Computed values

At the r²SCAN level, Al4Au3InLa2 (space group #115) shows a resistivity–mean free path product along the worst axis of 34.7 ×10⁻¹⁶ Ω m².
According to r²SCAN, La2PdZn (space group #11) has a resistivity–mean free path product along the worst axis of 25.0 ×10⁻¹⁶ Ω m².
According to r²SCAN, NSeTi3 (space group #63) has a resistivity–mean free path product along the worst axis of 20.2 ×10⁻¹⁶ Ω m².
According to r²SCAN, P2Rh3Sr (space group #12) has a resistivity–mean free path product along the worst axis of 72.5 ×10⁻¹⁶ Ω m².